Calculated properties

RPA@PBEsol//r²SCAN+rVV10 gives EtSH adsorbed on Si(111), with one H on each top Si atom (intact molecule, surface coverage 0.87 nm^-2) (remark: not checked against measurements) an adsorption energy (negative if bound) of -0.18 eV. rev-vdW-DF2//r²SCAN+rVV10 predicts that (2,4-dimethylpentadienyl)(ethylcyclopentadienyl)ruthenium adsorbed on α-cristobalite SiO2(101) with 4.9 single silanols per nm² (intact molecule, surface coverage 0.61 nm^-2) (remark: the same calculation in r2SCAN+rVV10 missed its lab check) has an adsorption energy (negative if bound) of -0.93 eV.